First-principles data

- Cd1 Li5 Nb1 Rh4 Sc4 Sn5 (#8): r²SCANh net magnetic moment μ 0.00 μ_B/atom
- HgBeTe2 (Pmc21): r²SCAN+rVV10 net magnetic moment μ 0.00 μ_B/atom
- Ag2 As2 Fe1 Mn3 Ni3 O24 P4 Pt1 (#5): r²SCAN+U net magnetic moment μ 0.00 μ_B/atom
- In3 S4 (#156): GGA-PBEsol net magnetic moment μ 0.00 μ_B/atom
- As1 P3 Pb4 (#2): r²SCAN+rVV10 net magnetic moment μ 0.00 μ_B/atom
- Al1 O3 Sr1 (#221): r²SCAN net magnetic moment μ 0.20 μ_B/atom
- Ag1 As1 O6 Te1 (#163): r²SCAN net magnetic moment μ 0.00 μ_B/atom
- P8 Si7 (#12): HSE net magnetic moment μ 0.00 μ_B/atom
- Y2Ir3Cu (P4332): r²SCAN net magnetic moment μ 0.00 μ_B/atom
- Al2 Cu1 Na1 Te4 (#31): r²SCAN+rVV10 net magnetic moment μ 0.00 μ_B/atom
- Au1 Ca1 Mg5 (#63): r²SCAN net magnetic moment μ 0.00 μ_B/atom
- Be1 I2 (#43): r²SCAN net magnetic moment μ 0.00 μ_B/atom
- K4BaZn6P6 (P312): r²SCAN net magnetic moment μ 0.00 μ_B/atom
- ScGaTi2TaSbO12 (Cm): r²SCAN net magnetic moment μ 0.00 μ_B/atom
- Fe4 Lu1 Y1 (#216): r²SCAN net magnetic moment μ 1.24 μ_B/atom
- Be2 Co4 Ge1 Si1 (#123): r²SCAN net magnetic moment μ 0.00 μ_B/atom
- C1 Mo1 Tc6 (#156): r²SCAN net magnetic moment μ 0.00 μ_B/atom
- Ag2 Cs1 Ta1 Te4 (#33): r²SCAN net magnetic moment μ 0.00 μ_B/atom
- K2 Na1 S3 Sb1 Se1 (#62): r²SCAN+rVV10 net magnetic moment μ 0.00 μ_B/atom
- Mo1 W3 (#223): r²SCAN+rVV10 net magnetic moment μ 0.00 μ_B/atom
- Cs1 Te3 Tl1 Zr1 (#14): r²SCAN net magnetic moment μ 0.00 μ_B/atom
- Sn2 Te5 (#166): vdW-DF-cx net magnetic moment μ 0.00 μ_B/atom
- Ge1 Pb3 Tm5 (#193): GGA-PBEsol (remark: 4f moments left out) net magnetic moment μ 0.00 μ_B/atom
- Cu3 Ga1 In2 Se6 (#5): r²SCAN net magnetic moment μ 0.00 μ_B/atom